Calculated properties

r2SCAN-D4//rev-vdW-DF2 gives the sublimation 1/2 Ga2(C7H17N2)2H4(s) → GaC7H19N2(g) (C7H17N2 has SMILES CN(C)CC(C)(C)C[NH-]) (molecular crystal, space group P21/c, 2 formula units per primitive cell) (remark: the same calculation in rev-vdW-DF2 missed its lab check on differences between like compounds) a static-lattice sublimation energy of 115.5 kJ/mol and an approximate solid-to-gas enthalpy change at 298 K (static energy change − 2RT) of 110.6 kJ/mol. r2SCAN+rVV10 gives the reaction O-GaMe2* + H2O + H2O → O-GaMe(OH)* + CH4 + H2O (co-reactant's ligand exchange; following O-H* + GaMe3 → O-GaMe2* + CH4; the grafted Ga is bonded to one O and one OH of the surface) on OH-terminated α-cristobalite SiO$_{2}$(101), 4.9 single SiOH/nm² (in-plane supercell area 1.63 nm²) a lower bound on the imaginary vibrational wavenumber of the transition state of 995 cm^-1. r2SCAN+rVV10 predicts that the etch step (*Ge)3GeCl + H(g) → (*Ge)2GeHCl + *Ge• (H• breaking the Ge-Ge back bond) on Ge(111) covered by 1 ML Cl (one per top Ge atom) (1.25 nm² slab cell) (remark: its electronic state is in doubt) has a ΔE$_{ZPE}$ for the reaction, from isolated reactants to product of 0.20 eV. harmonic transition-state theory on r2SCAN+rVV10//rev-vdW-DF2 predicts that the elementary step cyclo[C(CHC)CH(O)CCHCHCH]* + O* -> cyclo[C(CHC)CCHCHCCH(O)]* + OH* on the Ru(10$\bar{1}$5) surface (remark: the same calculation in rev-vdW-DF2 missed its lab check on barriers) has a log10(k$_{f}$/s⁻¹) at 200 °C, per site at unit coverages of -5.3, a log10(k$_{f}$/s⁻¹) at 300 °C, per site at unit coverages of -2.1, a log10(k$_{f}$/s⁻¹) at 400 °C, per site at unit coverages of 0.1 and a log10(k$_{rev}$/s⁻¹) at 300 °C, per site at unit coverages of 1.7.